DFT results

With r²SCAN+rVV10, we obtain for the reaction F* + MoOCl4 → Cl* + MoOFCl3 on amorphous HfO2 with 6.7 F per nm² (1.19 nm² cell) (remark: one patch of a glass that a learned potential made; the slab has a lower form) a length of the new Cl-Hf bond in the product of 2.35 Å.